First-principles data

Q: What does DFT-r2SCAN give for the (101) surface of Ti5GaSb2 (I4/mcm) (4.6 Å film)?
A: The mean NN distance is 2.669 Å, the vertical distance between the film's topmost and bottommost nuclei is 3.463 Å and the minimum distance between any two atoms is 2.574 Å.

In experiments on La2O3 (P-3m1), the electron affinity is 1.9 eV.
Task: estimate the DFT-r2SCAN result for the (10-11) face of hexagonal La<sub>2</sub>O<sub>3</sub> (11.8 Å film).
Answer: E<sub>vac</sub> − E<sub>CBM</sub> 0.8 eV

Task: estimate the DFT-PBEsol result for the (110) face of Ti<sub>4</sub>FePd<sub>3</sub> (P4/mmm, #123) (10.0 Å film).
Answer: surface energy per unit area 2.1 J/m^2

Q: What does r²SCAN+D3(BJ)-ATM give for Ag substituting for Ta in KTaO3 (Pm-3m) (1 in 8) (remark: doubtful)?
A: The total magnetization of the cell is 0.000 μ_B and the largest single-site spin moment (m<sub>max</sub>) is 0.000 μ_B.

Task: estimate the DFT (LDA) result for the (001) surface of InAl8 (I4/mmm) (4.0 Å film).
Answer: WF 4.5 eV

Task: estimate the DFT-PBEsol result for Mn3CoNi4Al8 (I4/mmm).
Answer: density ρ 5.877 g cm⁻³, mean NN distance 2.487 Å, a-axis lattice constant 5.674 Å, cell parameter along the c axis 11.84 Å, average distance between Mn and its 12 nearest neighbours 2.620 Å and average distance between Co and its 12 nearest neighbours 2.601 Å

Q: What does DFT-PBEsol give for the (001) face of CaMg<sub>4</sub>Ag<sub>2</sub> (P4<sub>2</sub>/mnm, #136) (6.8 Å film)?
A: The surface energy per unit area is 0.9 J/m^2.

Task: estimate the r²SCAN+SOC result for Zr<sub>2</sub>GaB (R-3m, #166).
Answer: mean density of states in a window of roughly ±0.4 eV centred on E<sub>F</sub> 0.496 states/eV per atom